First-principles data

We ran HSE06 ΔSCF on r2SCAN geometries on a Zn atom (with a share of the trapped electrons; neighbours O at 1.86 and 2.18 Å; nearest metal Ga at 2.42 Å; 2.61 Å from the defect) at interstitial H (charge -1; as a hydroxyl; nearest metals Ga at 2.5 Å, Zn at 2.6 Å, Zn at 2.7 Å, Zn at 2.8 Å and Ga at 2.8 Å) in amorphous oxide of Ga and Zn in the atomic ratio 1:2 (remark: not checked against measurements; a learned potential made the glass; metals trap two of the electrons, and in HSE06 such forms are almost never as stable as charge +1; without the cell's charged background, about 0.2 eV higher per unit of positive charge) and found that its Zn 2p XPS binding energy shift vs. the mean over Zn atoms in the defect-free film is 0.52 eV.
When a Zn atom (bonded to 4 O at 1.97 to 2.18 Å; 4.5 Å from the defect's centre; 0.9 Å into the amorphous InGaZnO4 from the interface) at an O vacancy with 2 N in place of 2 O beside it (charge +6; 4.0 Å into the amorphous InGaZnO4 from the interface) in a stack of amorphous SiO2 on amorphous InGaZnO4 (model 2) is calculated with PBEsol ΔSCF on HSE06 geometries (remark: atoms' shifts narrowly missed their lab check; one small model of the interface; includes a wider rearrangement of the stack; an unsure alignment; atoms move off their sites; the defect has rebonded away from its first site; a final state kept from drawing electrons into an empty level), the Zn 2p binding energy shift relative to the average inside the defect-free amorphous InGaZnO4 is 1.83 eV, the initial-state component of the Zn 2p binding-energy shift, referenced to the average peak position inside the pristine a-InGaZnO4 is 1.58 eV and the Zn 2p final-state shift, referenced to the mean peak position in the interior of the pristine amorphous InGaZnO4 is 0.25 eV.
When a metal with a share of the trapped electrons at an O vacancy holding one H (charge -1; with two electrons trapped on metals) in amorphous In-Ga-Zn-O (In:Ga:Zn = 1:3:6) is calculated with r2SCAN ΔSCF (remark: not checked against measurements; a learned potential made the glass; without the cell's charged background, about 0.2 eV higher per unit of positive charge; most sites may ionize in a larger cell; some sites include a lasting rearrangement of the glass; most sites are probably less stable than at charge +1), the mean shift in Zn 2p core-electron binding energy (ΔCEBE) across 21 sites where the atom is zinc, measured from that element's average in the defect-free film is -0.13 eV, the min. ΔBE(Zn 2p) (21 Zn sites, vs. mean Zn BE of the defect-free film) is -0.75 eV and the shift in Zn 2p core-electron binding energy (ΔCEBE) from the Zn average of the film without defects, maximum of 21 zinc sites is 0.38 eV.
We ran r2SCAN ΔSCF on Zn_Ga–V_N in GaN (charge 0, atom: Zn with 3 N at 1.97 Å, part of the defect) (remark: such values missed their lab check, which had only other elements) and found that its ΔEB(Zn 2p) relative to Zn_Ga (q = -1) is 1.10 eV, its initial-state term of ΔEB(Zn 2p) (reference: Zn on the Ga site, defect charge -1) is 1.32 eV and its final-state contribution to the Zn 2p core-level shift relative to Zn on the Ga site in charge state -1 is -0.22 eV.
When a Zn atom (neighbours O at 1.97, 1.99, 2.00 and 2.00 Å; nearest metal Zn at 2.75 Å) in amorphous oxide of In and Zn in the atomic ratio 1:3 (pristine, quenched model 6) is calculated with LAK ΔSCF on r2SCAN geometries (remark: not checked against measurements; a learned potential made the glass), the Zn 2p XPS binding energy shift vs. the mean over Zn atoms in the defect-free film is -0.28 eV.
When Cl_Se–V_Zn in ZnSe (charge -1, atom: Zn with 3 Se at 2.43 to 2.44 Å and 1 Cl at 2.48 Å, 2.5 Å from the defect) is calculated with r2SCAN ΔSCF (remark: such values missed their lab check, which had only other elements), the EB(Zn 2p) − EB(Zn 2p, perfect crystal) is 0.07 eV, the Zn 2p initial-state CLS vs. defect-free bulk is -0.09 eV and the final-state contribution to the Zn 2p core-level shift relative to the perfect crystal is 0.16 eV.
When a Zn atom (with a share of the trapped electrons; neighbours O at 2.01, 2.10 and 2.11 Å; nearest metal Ga at 2.40 Å; 1.58 Å from the defect) at an O vacancy with one H 2.5 Å away (charge -1; as H on metal; the missing O was bonded to 2 Ga and 2 Zn; the metals nearest to the vacant site are Zn at 1.6 Å, Ga at 2.1 Å, Ga at 2.2 Å, Zn at 2.4 Å and Ga at 3.6 Å) in amorphous oxide of Ga and Zn in the atomic ratio 2:1 is calculated with r2SCAN ΔSCF (remark: not checked against measurements; a learned potential made the glass; metals trap two of the electrons; without the cell's charged background, about 0.2 eV higher per unit of positive charge), the Zn 2p XPS binding energy shift vs. the mean over Zn atoms in the defect-free film is -0.06 eV.
We ran HSE06 ΔSCF on r2SCAN geometries on Si_Ga–Zn_Ga in CuAu-type In0.5Ga0.5As (In and Ga in alternate (001) planes (the real alloy is mostly random), charge 0, atom: Zn with 4 As at 2.46 to 2.53 Å, part of the defect) (remark: such values missed their lab check, which had only other elements; one k-point can split like atoms by about 0.3 eV) and found that its ΔEB(Zn 2p) relative to Zn_Ga (q = -1) is 0.29 eV.